Calculated properties

formula & space group & case & functional & remark & result \\
\hline
1.6 HF nm⁻² adsorbed on fluorinated anatase TiO$_2$(001) bearing 4.7 terminal F nm⁻² & - & 1.28 nm² slab cell & HSE06//r2SCAN+rVV10 & a rebuilt layer, which a real surface needn't reach & shift of the vacuum level from the unmodified surface (against the potential deep in the slab) -0.55 eV \\
β-Si$_3$N$_4$(0001) with 6.0 NH$_2$/nm² and 6.0 NH/nm² & - & band of the scissor of NH2 bonded to Hf and Si (one mode per cell) at the reacting site after the step N-Hf(NH2)(NMe2)2* + NH3 → N-Hf(NH2)2(NMe2)* + HNMe2 (earlier: Hf(NMe2)4 binds at N-H and loses NMe2 as HNMe2, then NH3 replaces the grafted group's NMe2 with NH2, releasing HNMe2), 1.5 nm² per periodic cell & DFT (PBEsol) & such values missed their lab check in r2SCAN+rVV10; another conformer than in r2SCAN+rVV10; the product may have lower forms & harmonic wavenumber 1510 cm-1 \\
Ga lattice diffusion in face-centred cubic Ir & - & - & DFT (PBEsol) & the same calculation in r2SCAN missed its lab check & activation energy including any defect formation 4.29 eV \\
α-Al$_2$O$_3$ & - & magnesium-silicon pair (Mg$_{Al}$–Si$_{Al}$), charge +1, spin 1/2, about C1 symmetry, nucleus: O with 3 Al at 1.87 to 2.05 Å and 1 Mg at 2.33 Å, with the most spin & r2SCAN on HSE06 geometries & - & quadrupole coupling eQVzz/h of ¹⁷O -9.46 MHz; net spin on the atom (in its Voronoi cell) 0.585 electrons \\
ordered In$_{0.25}$Al$_{0.75}$P & P-43m & titanium interstitial defect (Ti$_{i}$), atomically ordered alloy & hybrid DFT (HSE06) & a lower state may be missing; this method missed its lab check on levels & zero phonon line (electron capture at charge +2) 1.44 eV; relaxation energy (electron capture at charge +2) 0.16 eV; mean phonon energy (electron capture at charge +2) 41 meV; lower bound on the Huang Rhys factor (electron capture at charge +2) 3.8; classical barrier to nonradiative capture (electron capture at charge +2) 2.60 eV; emission peak if radiative (electron capture at charge +2) 1.28 eV \\
monoclinic HfO2 & P21/c & Sc on Hf's site next to a vacancy of O, charge 0, spin 1/2, on the O site with 3 Hf at a mean 2.08 Å, about C1 symmetry, nucleus: Hf with 6 O at 2.04 to 2.22 Å, 3.43 Å from the atom with the most spin & DD-PBE0 on HSE06 geometries & - & net spin on the atom (in its Voronoi cell) 0.208 electrons \\
the gas-phase dissociative ionization e⁻ + Co(CO)(NO)(py) → Co(NO)(py) + CO⁺ + 2 e⁻ & - & py: pyridine & B2GP-PLYP-D3(BJ)//ωB97X-D3(BJ) & not checked against measurements; the double hybrid and the other functionals disagree & thermochemical threshold energy at 0 K 10.52 eV \\
gadolinium-doped HfO$_2$ in the polar Pca2_1 phase, Gd on 6.25% of cation sites with compensating V_O on 1.56% of O sites & - & (001) film, +1% biaxial strain, one Hf$_{30}$Gd$_2$O$_{63}$ SQS, lowest-barrier unconstrained switching path found, 32 f.u. & DFT (r2SCAN) & not checked against measurements; the path passes a structure below both polar states & switching barrier 16.0 meV per formula unit \\
AlN (aluminum nitride) & - & iridium atom occupying an aluminum lattice site (Ir$_{Al}$), charge -2, spin 1, about C3v symmetry, nucleus: N with 4 Al at 1.87 to 1.92 Å, 3.44 Å from the atom with the most spin, mean of 6 alike & hybrid DFT (HSE06) & - & principal ¹⁴N hyperfine value (smallest in size) 0.52 MHz; principal ¹⁴N hyperfine value (middle in size) 0.55 MHz; principal ¹⁴N hyperfine value (largest in size) 1.38 MHz; core-polarization part of the isotropic ¹⁴N hyperfine coupling -0.15 MHz \\
amorphous phase of In-Ga-Zn-O with 1:4:1 cation stoichiometry & - & O atom (bonded to 2 Ga and 1 Zn; 2.99 Å from the defect) at an O vacancy holding one H (charge -1; as H on metal; the missing O was bonded to 1 In, 2 Ga and 1 Zn; nearest metals Ga at 1.7 Å, Zn at 2.1 Å, In at 2.3 Å, Ga at 2.6 Å and Ga at 3.4 Å) & LAK on r2SCAN geometries & such values missed their lab check; a learned potential made the glass; metals trap two of the electrons, and in HSE06 such forms are almost never as stable as charge +1; includes a lasting rearrangement of the glass; the sign means little, as η is near 1 & quadrupole coupling C_Q of ¹⁷O -2.99 MHz \\
second transition state in the aqueous cleavage of the Zn-O bond of Zn(OH)(H2O)2-OSn(OH)3 (a cluster model of an oxide of In, Ga, Zn or Sn, such as IGZO or ITO) by oxalic acid & - & 3 further explicit waters, etchant at 1 mol/L, a path on which the metal first binds the new group; at this point: Zn-O forms & ωB97M-V/SMD//B3LYP-D4 & - & Zn-O Wiberg bond order (bond to the leaving group) 0.13 \\
NbAl3 & I4/mmm & N migration by the interstitial mechanism & PBEsol on rescaled r2SCAN geometries & not checked against measurements & migration barrier for diffusion in three dimensions (without zero-point energy) 1.41 eV; migration barrier for diffusion in three dimensions (with zero-point energy from r2SCAN) 1.39 eV \\